Simulation summary

* monoclinic zirconium dioxide, N_O-H_i pair, charge 0, on the O site with 3 Zr at 2.05 to 2.16 Å, atom: N with 1 H at 1.03 Å, 3 Zr at 2.13 to 2.22 Å and 3 O at 2.60 to 2.76 Å, part of the defect: DFT (r2SCAN) N Bader charge q (ground state) -1.53 e
* beta-silicon nitride, B_Si-O_N pair, charge 0, on the N site with 3 Si at 1.73 Å: DFT (r2SCAN) N Bader charge (mean of 3 atoms, 2.0 Å from defect centre) -2.27 e, Bader effective charge of an individual Si atom at a distance of 2.4 Å from the defect center 3.12 e, Bader effective charge of an individual Si atom at a distance of 2.5 Å from the defect center 3.12 e, Bader effective charge of an individual N atom at a distance of 2.9 Å from the defect center -2.31 e, N Bader charge (mean of 2 atoms, 3.1 Å from defect centre) -2.31 e, Bader effective charge of an individual Si atom at a distance of 3.2 Å from the defect center 3.08 e
* hydroxylated α-Al2O3(0001) surface with 15.3 bridging OH groups per nm², N atom (in C8H24N4Ta; bonded to 2 C and Ta; accepting an H bond from O; one of 4 alike) of the adsorbed product of the step O-H* + Ta(NMe2)5 → O-Ta(NMe2)4* + HNMe2, coverage 0.73 per nm²: r2SCAN on r2SCAN+rVV10 geometries (remark: the product may have lower forms) ground-state q_Bader(N) -1.28 e, q_Bader(N) with the core hole (hole charge included) -1.20 e, core-hole-induced increase in the adsorbate's Bader electron count (overestimates CT) 0.16, spread of the N 1s initial-state shifts across like atoms (highest minus lowest) 0.42 eV
* wurtzite gallium nitride, Pt_i, charge +2: DFT (r2SCAN) N Bader charge (mean of 2 atoms, 3.1 Å from defect centre) -1.59 e, N Bader charge (mean of 2 atoms, 3.3 Å from defect centre) -1.58 e, Bader effective charge of an individual N atom at a distance of 3.4 Å from the defect center -1.60 e, Bader effective charge of an individual Ga atom at a distance of 3.5 Å from the defect center 1.63 e, Bader effective charge of an individual N atom at a distance of 3.6 Å from the defect center -1.58 e, Bader effective charge of an individual Ga atom at a distance of 4.1 Å from the defect center 1.61 e
* (0001) face of ruthenium with 25% of its hcp hollows filled by oxygen in a 2×2 superstructure, N atom (in C3H9AlN; bonded to 3 C and Al) of reacted AlH3(NMe3) (split into C3H11AlN (on O and Ru) and H (on Ru)), coverage 0.99 per nm²: r2SCAN on r2SCAN+rVV10 geometries (remark: other products may be lower; the hole is probably overscreened in this small cell) q_Bader(N) with the core hole (hole charge included) -1.21 e, core-hole-induced increase in the adsorbate's Bader electron count (overestimates CT) 0.33
* bare TiN(100), N atom (in C2H6N; bonded to 2 C, and to Ti of the surface) of the adsorbed product of the step SiMe3(NMe2) → SiMe3* + NMe2*, coverage 0.86 per nm²: r2SCAN on r2SCAN+rVV10 geometries (remark: the product may have lower forms; the hole is probably overscreened in this small cell) q_Bader(N) with the core hole (hole charge included) -1.19 e, core-hole-induced increase in the adsorbate's Bader electron count (overestimates CT) 0.50
* wurtzite AlN (space group P63mc), S on N's site, charge +1, atom: N with 4 Al at 1.91 to 1.93 Å, 4.9 Å from the defect: DFT (r2SCAN) N Bader charge q (ground state) -2.41 e, shift in the QTAIM atomic charge of N from its value in the defect-free crystal -0.01 e
* (101) face of alpha-cristobalite SiO2 carrying 4.9 hydroxyls per square nanometre as single silanols, N atom (in C10H26HfN3; bonded to 2 C and Hf; one of 2 alike) of the adsorbed product of the step O-Hf(NEt2)3* → O-Hf(NHEt)(NEt2)2* + CH2=CH2 (earlier: Hf(NEt2)4 binds at O-H and loses NEt2 as HNEt2), coverage 0.61 per nm²: r2SCAN on r2SCAN+rVV10 geometries (remark: the product may have lower forms) ground-state q_Bader(N) -1.30 e, q_Bader(N) with the core hole (hole charge included) -1.20 e, core-hole-induced increase in the adsorbate's Bader electron count (overestimates CT) 0.12, spread of the N 1s initial-state shifts across like atoms (highest minus lowest) 0.12 eV
* hydroxylated hexagonal La2O3(0001) with a surface OH concentration of 10.0 × 10¹⁴ cm⁻², N atom (in C6H18HfN3; bonded to 2 C and Hf; accepting an H bond from O; one of 3 alike) of the adsorbed product of the step O-H* + Hf(NMe2)4 → O-Hf(NMe2)3* + HNMe2, coverage 0.83 per nm²: r2SCAN on r2SCAN+rVV10 geometries (remark: one of several forms of this termination; the surface is metastable, as it has a lower form; the product may have lower forms) ground-state q_Bader(N) -1.30 e, spread of the N 1s initial-state shifts across like atoms (highest minus lowest) 0.28 eV
* bare C54-TiSi2(001), N atom (bonded to H and 2 C, and to Ti of the surface) of intact adsorbed HNMe2, coverage 0.64 per nm²: r2SCAN on r2SCAN+rVV10 geometries (remark: the thin slab distorts; the surface is metastable, as it has a lower form) ground-state q_Bader(N) -1.21 e, q_Bader(N) with the core hole (hole charge included) -1.24 e, core-hole-induced increase in the adsorbate's Bader electron count (overestimates CT) 0.33
* Pt(111) (clean surface), N atom (in C2H6N; bonded to 2 C, and to 2 Pt of the surface) of the adsorbed product of the step SiMe3(NMe2) → SiMe3* + NMe2*, coverage 0.94 per nm²: r2SCAN on r2SCAN+rVV10 geometries (remark: the program warned about the relaxation's electronic state; the product may have lower forms) ground-state q_Bader(N) -0.95 e, q_Bader(N) with the core hole (hole charge included) -1.07 e, core-hole-induced increase in the adsorbate's Bader electron count (overestimates CT) 0.81
* bare RuAl(110), N atom (bonded to 3 C and Al) of intact adsorbed AlH3(NMe3), coverage 1.00 per nm²: r2SCAN on r2SCAN+rVV10 geometries (remark: partly dissociated, with a bond stretched by over 18%; the hole is probably overscreened in this small cell) q_Bader(N) with the core hole (hole charge included) -1.20 e, core-hole-induced increase in the adsorbate's Bader electron count (overestimates CT) 0.39
* Si2N2O (space group Cmc21), N on O's site, charge -1, atom: N with 2 Si at 1.62 Å, part of the defect: DFT (r2SCAN) N Bader charge q (ground state) -2.23 e, shift in the QTAIM atomic charge of N from its value in the defect-free crystal 0.08 e
* HfO2 (amorphous, 6.7 surface OH per nm²), N atom (bonded to 2 C) of intact adsorbed 1,2,4-triazole, coverage 0.84 per nm²: r2SCAN on r2SCAN+rVV10 geometries (remark: one small patch, and a learned potential made the glass) ground-state q_Bader(N) -1.26 e, q_Bader(N) with the core hole (hole charge included) -1.12 e, core-hole-induced increase in the adsorbate's Bader electron count (overestimates CT) 0.14
* bare (001) β-Mo2N, surface N atom (bonded to 5 Mo; level with the surface's top heavy atom; one of 8 alike): r2SCAN on r2SCAN+rVV10 geometries ground-state q_Bader(N) -1.50 e, q_Bader(N) with the core hole (hole charge included) -1.32 e
* zinc oxide (space group #186), N substituting for O at the I2 intrinsic stacking fault on (0001), charge -1: DFT (r2SCAN) Bader charge of N at the site nearest the fault plane -1.51 e, d_NN(N), site closest to fault plane 1.907 angstrom, Q_Bader(N), far from the fault -1.53 e, distance between N and its closest neighboring atom, far from the fault 1.907 angstrom
* Rh (space group Fm-3m), cleavage through a sheet of interstitial N in the (111) plane, 4.0 N per nm² or 1 per 4 primitive cells of the plane, neutral cell, cut between atomic planes 2.19 Å apart, with N on the relaxed surface after cleaving: DFT (r2SCAN) net Bader charge of nitrogen -0.69 e, d_min(N-Rh) 1.894 angstrom, N height above the topmost host atom 1.03 angstrom
* bare amorphous InGaZnO4, N atom (bonded to 3 Si, and to Zn of the surface) of intact adsorbed trisilylamine, coverage 0.86 per nm²: r2SCAN on r2SCAN+rVV10 geometries (remark: one small patch, and a learned potential made the glass; at best metastable, as a reacted form is lower) ground-state q_Bader(N) -2.18 e, q_Bader(N) with the core hole (hole charge included) -1.69 e, core-hole-induced increase in the adsorbate's Bader electron count (overestimates CT) 0.27
* Mo(110) (clean surface), N atom (bonded to 2 N, and to Mo of the surface) of intact adsorbed benzotriazole, coverage 0.89 per nm²: r2SCAN on r2SCAN+rVV10 geometries ground-state q_Bader(N) -0.36 e, q_Bader(N) with the core hole (hole charge included) -0.50 e, core-hole-induced increase in the adsorbate's Bader electron count (overestimates CT) 0.83
* W(110) (clean surface), N atom (bonded to 2 H and N, and to W of the surface; one of 2 alike) of intact adsorbed N2H4, coverage 0.88 per nm²: r2SCAN on r2SCAN+rVV10 geometries ground-state q_Bader(N) -0.87 e, q_Bader(N) with the core hole (hole charge included) -1.06 e, core-hole-induced increase in the adsorbate's Bader electron count (overestimates CT) 0.68
* an extra N atom in amorphous MoN, in one cell, at the most stable site, with nearby atoms Mo 1.92, Mo 1.93, Mo 2.26 Å away: DFT (r2SCAN) (remark: a most stable site has a host atom moved to another place, and a lower one may have been missed; a learned potential made the glass) QTAIM charge on N -1.21 e, approximate partial atomic volume of nitrogen 3.1 Å3, largest displacement of any host atom (here N) 3.00 angstrom
* clean NiAl(110), N atom (in N2; bonded to N, and to Ni of the surface) of reacted N2O (split into N2 (on Ni) and O (on Al and Ni)), coverage 1.08 per nm²: r2SCAN on r2SCAN+rVV10 geometries (remark: other products may be lower) ground-state q_Bader(N) -0.52 e, q_Bader(N) with the core hole (hole charge included) -0.82 e, core-hole-induced increase in the adsorbate's Bader electron count (overestimates CT) 0.94
* rutile germania (space group #136), N_O-V_O pair, charge -1, atom: N with 3 Ge at 1.80 to 1.85 Å, part of the defect: DFT (r2SCAN) N Bader charge q (ground state) -1.58 e
* vanadium (space group #229), N_i, most stable site, N next to 6 V: DFT (r2SCAN) (remark: run without spin, though r2SCAN would give the crystal moments) net Bader charge of nitrogen -1.73 e, nitrogen atomic volume V from Bader partitioning 9.2 Å3
* copper dialuminide (space group #140), interstitial nitrogen diffusion, at the highest saddle for diffusion in three dimensions, N next to 2 Al and 2 Cu: DFT (r2SCAN) net Bader charge of nitrogen -1.95 e, nitrogen atomic volume V from Bader partitioning 13.3 Å3
* gallium phosphide (space group #216), N substituting for P at an intrinsic stacking fault (ISF) on (111), charge 0: r2SCAN (VASP) Bader charge of N at the site nearest the fault plane -1.4 e, distance from N on the site closest to the fault plane to its nearest Ga neighbor 2.062 angstrom, distance of the N atom from its nominal position when occupying the site nearest the fault plane 0.01 angstrom, Q_Bader(N), far from the fault -1.4 e, minimum N–Ga distance far from the fault plane 2.062 angstrom, off-center displacement of N far from the fault 0.00 angstrom
* CoSi2(111) (bare, Si-Co-Si termination), N atom (bonded to N, and to Si and Co of the surface) of intact adsorbed N2O, coverage 0.91 per nm²: r2SCAN on r2SCAN+rVV10 geometries (remark: at best metastable, as a reacted form is lower) ground-state q_Bader(N) -0.86 e, q_Bader(N) with the core hole (hole charge included) -1.00 e, core-hole-induced increase in the adsorbate's Bader electron count (overestimates CT) 0.79